First-principles data

compound  case  method  remark  log10 of an upper bound on the high-pressure rate constant in s⁻¹ (200 °C)  log10 of an upper bound on the high-pressure rate constant in s⁻¹ (300 °C)  log10 of an upper bound on the high-pressure rate constant in s⁻¹ (400 °C)
the gas-phase reaction [GaCl2I]2 → 2 GaCl2I  -  a collision-limit estimate on ωB97M(2)//PBE0-D3(BJ)  not checked against measurements  8.9  10.7  12.0
the gas-phase reaction TiCp2I2 → TiCp2I + I  -  a collision-limit estimate on CCSD(T)//PBE0-D3(BJ)  not checked against measurements  -4.3  -0.6  2.1
gas-phase reaction Ba(tfac)2 → Ba(tfac) + tfac  tfac: trifluoroacetylacetonato  a collision-limit estimate on ωB97M-V//PBE0-D3(BJ)  not checked against measurements  -35.2  -25.5  -18.7
gas-phase reaction BiMe2(SiMe3) → BiMe2 + SiMe3  -  a collision-limit estimate on ωB97M(2)//PBE0-D3(BJ)  not checked against measurements  -6.9  -2.4  0.7
gas-phase reaction TiCpI3 → TiCpI2 + I  -  a collision-limit estimate on r2SCAN-D4//PBE0-D3(BJ)  not checked against measurements  -7.0  -2.6  0.5
gas-phase reaction La(acac)3 → La(acac)2 + acac  acac: acetylacetonato  a collision-limit estimate on r2SCAN-D4//PBE0-D3(BJ)  not checked against measurements  -29.8  -21.0  -14.7
gas-phase reaction Pd(acac)2 → Pd(acac) + acac  acac: acetylacetonato  a collision-limit estimate on ωB97M-V//PBE0-D3(BJ)  not checked against measurements; unsure, as CCSD(T) disagrees  -13.5  -7.2  -2.8
the gas-phase reaction Se(iPr)2 → Se(iPr) + iPr  -  a collision-limit estimate on ωB97M-V//PBE0-D3(BJ)  not checked against measurements  -8.0  -3.0  0.5